DFT results

crystal & case & functional & remark & result \\
\hline
GaAlAs$_2$:Si (P-4m2, [Si] = 3.4×10²⁰ cm⁻³, 3.12% of Al sites) & neutral dopants arranged periodically in an ordered alloy, fixed undoped r2SCAN cell, without spin-orbit interaction & LAK on r2SCAN geometries & the same calculation in HSE06 missed its lab check & calculated host band gap change from the same number of free electrons alone (jellium countercharge, no dopant atoms) -0.002 eV \\
GaAlAs2 (P-4m2) with Cd on 12.5% of the Al sites (1.4×10²¹ cm⁻³) & ordered alloy, periodic array of neutral dopants, at the undoped r2SCAN lattice, no spin-orbit coupling & HSE06 on r2SCAN geometries & this method missed its lab check & calculated E$_g$(charged) − E$_g$(neutral) for the undoped host with as many holes in jellium -0.009 eV; upward shift of the absorption onset energy (pristine host, same hole density, uniform neutralising background) 0.376 eV; optical mass m$_{opt}$ with the acceptors replaced by host atoms and jellium at the same hole count 0.494 m_0; unscreened Drude plasma frequency of the pure host with equivalent jellium-compensated hole doping 1.95 eV \\
rutile GeO2 (P42/mnm) with F on 1.04% of the O sites (7.5×10²⁰ cm⁻³) & periodic array of neutral dopants, at the undoped r2SCAN lattice, no spin-orbit coupling & TASK on r2SCAN geometries & the same calculation in HSE06 missed its lab check & calculated host band gap change from the same number of free electrons alone (jellium countercharge, no dopant atoms) -0.006 eV; shift of the absorption edge to higher energy in the dopant-free host with the same number of extra electrons in jellium 0.987 eV; optical mass of the pristine host at the same free-electron density with compensating jellium 0.427 m_0; unscreened plasma energy ħω_p of the undoped host at the same electron density in jellium 1.55 eV \\
MgZnO2 (Pmc21) with Sb on 6.25% of the Zn sites (1.3×10²¹ cm⁻³) & ordered alloy, periodic array of neutral dopants, at the undoped r2SCAN lattice, site symmetry m, no spin-orbit coupling & HSE06 on r2SCAN geometries & this method missed its lab check; another form is close in energy, and other methods may prefer it & calculated host band gap change from the same number of free electrons alone (jellium countercharge, no dopant atoms) -0.164 eV; shift of the absorption edge to higher energy in the dopant-free host with the same number of extra electrons in jellium 0.994 eV; optical mass of the pristine host at the same free-electron density with compensating jellium 0.473 m_0; unscreened plasma energy ħω_p of the undoped host at the same electron density in jellium 1.96 eV \\